First-principles data

Q: What does LAK on r2SCAN geometries give for Lu-substituted InGaZnO₄ (R3m, 11.1% of the Zn sublattice, 1.4×10²¹ cm⁻³) (Ga/Zn layer-ordered crystal, periodic neutral dopants, pristine r2SCAN cell, no SOC) (remark: not checked against measurements)?
A: The EF − EC is 1.290 eV.

Q: What does HSE06 on r2SCAN geometries give for cubic SrTiO3 (Pm-3m) with Cl on 4.17% of the O sites (2.1×10²¹ cm⁻³) (periodic array of neutral dopants, at the undoped r2SCAN lattice, no spin-orbit coupling) (remark: not checked against measurements; forms that distort the whole host were lower)?
A: The height of the Fermi level above the conduction band bottom in the undoped crystal with the same free-electron density and a uniform neutralising background is 0.262 eV.

Q: What does TASK on r2SCAN geometries give for heavily Te-doped Si₃Ge (P-4m2) with 3.12% substitution on the Ge sublattice (3.8×10²⁰ cm⁻³) (long-range-ordered alloy, regularly spaced neutral dopants, constrained to the pristine r2SCAN cell, no SO coupling) (remark: not checked against measurements; the sampled k-points may miss some valleys)?
A: The EF − EC is 0.556 eV.

Q: What does r2SCAN meta-GGA give for 2H-CdS (P6₃mc) with Br substituting for 1.39% of the S, 2.8×10²⁰ cm⁻³ (periodic dopant array, charge state q = 0, cell fixed to the undoped r2SCAN+rVV10 lattice, no SOC) (remark: not checked against measurements)?
A: The EF − EC is 0.675 eV.